Computed values

## NiRh3Cd2 [R-3m], (02-21) surface, no spin
DFT-r2SCAN results
work function Φ: 4.66 eV

## Nb6RuPd [Pm-3], (201) surface
DFT-r2SCAN results
work function Φ: 4.01 eV

## TiNb2B4(001) surface [Immm]
DFT-PBEsol results
work function Φ: 4.13 eV

## TiW3(210) surface [Fm-3m]
DFT-r2SCAN results
work function Φ: 4.14 eV

## Li4Ag4In(110) surface [I4/mmm]
DFT-r2SCAN results
work function Φ: 3.48 eV

## LiNb2O5(023) surface [Cmcm]
DFT-r2SCAN results
work function Φ: 3.24 eV

## UPt8(411) surface [I4/mmm]
DFT-r2SCAN results
work function Φ: 4.88 eV

## Y2ThCo [Pnma], (021) surface
DFT-r2SCAN results
work function Φ: 3.27 eV

## CsAg2In(001) surface [Pmmn]
DFT-r2SCAN results
work function Φ: 1.50 eV

## Zr13Zn2(100) surface [P-1]
DFT-r2SCAN results
work function Φ: 3.68 eV

## Pt8Al(411) surface [I4/mmm]
DFT-r2SCAN results
work function Φ: 5.38 eV

## Ti5Ir(100) surface [Cmmm]
DFT-r2SCAN results
work function Φ: 3.59 eV

## Nb5N6(11-23) surface [P6_3/mcm]
DFT-r2SCAN results
work function Φ: 3.77 eV

## TiMoTc(011) surface [Cmcm]
r2SCAN+rVV10 results
work function Φ: 4.05 eV

## La3Ni3Sn4(100) surface [I-43d], NSP calculation
DFT-r2SCAN results
work function Φ: 3.20 eV

## D019 WCo3(10-10) surface [P6_3/mmc]
DFT-r2SCAN results
work function Φ: 4.73 eV